First-principles data

compound  space group  system  theory  E_vac − EF [eV]  experiment
Pt5Fe  Cmmm  (010) surface plane  r²SCAN  5.36  -
V2LiN3  C2/m  (131) surface plane  r²SCAN  3.78  -
Th5Nd  P4/mmm  (103) surface plane  r²SCAN  3.55  -
SnOsTh2  P21/m  (20-1) surface plane  r2SCAN+rVV10  3.44  -
InPtTi6  Pm-3  (201) surface plane  r²SCAN  3.89  -
CrTa2B2  P4/mbm  (310) surface plane, non-spin-polarized  PBEsol  4.51  -
L10 iron palladium  P4/mmm  (201) surface plane  r²SCAN  4.36  -
LaLi4P2  R-3m  (10-11) surface plane  r²SCAN  1.71  -
Ga2PtPdLa  P4/nmm  (112) surface plane  r²SCAN  3.76  -
Pd2MnSn  Fm-3m  (110) surface  r²SCAN  4.45  -
V5TaC4  C2/m  (001) surface plane  r²SCAN  3.40  -
TaYN2  Pnma  (110) surface plane  r²SCAN  3.13  -
V5Mn4Os  P4/mmm  (110) surface  r²SCAN  4.57  -
ZrNi2Al5  I4/mmm  (101) surface, no spin  r²SCAN  4.51  -
Pt3Ge  I4/mcm  (301) surface plane  r²SCAN  5.02  -
GaFeMn  Pnma  (100) surface plane  r²SCAN  4.10  -
SrPdIn3  Pnma  (010) surface  r²SCAN  3.65  -
AlHo3C3  Pmma  (102) surface plane  r²SCAN  2.79  -
Al2Fe21B6  Fm-3m  (111) surface plane  r²SCAN  4.08  -
BiInO2  R-3m  (01-12) surface  r2SCAN+rVV10  3.86  -
LaRh3B2  P6/mmm  (11-22) surface  r²SCAN  3.37  -
omega-Zr  P6/mmm  (11-21) surface  r²SCAN  3.39  Zr (P63/mmc): work function = 4.05 eV (thermionic)
GaPt5Mn2  Pbam  (041) surface plane  r²SCAN  5.04  -
Y5Ge3  P63/mcm  (11-22) surface  r²SCAN  3.24  -
In2Co  Fddd  (011) surface plane, non-spin-polarized  PBEsol  4.25  -
GaCo2Fe8  C2/m  (601) surface plane  r²SCAN  4.81  -
LiPrSb  Pnma  (111) surface  r²SCAN  2.25  -
Ga6MnNd2  Fm-3m  (111) surface plane  r²SCAN  4.31  -
AuRh3Mg4  R-3m  (11-20) surface plane  r²SCAN  4.20  -
Pd9Si2  Pnma  (010) surface plane  r²SCAN  4.64  -
In2RhNd  Cmcm  (130) surface plane  r²SCAN  3.85  -
barium pernitride (BaN2)  C2/c  (10-1) surface plane  PBEsol  1.66  -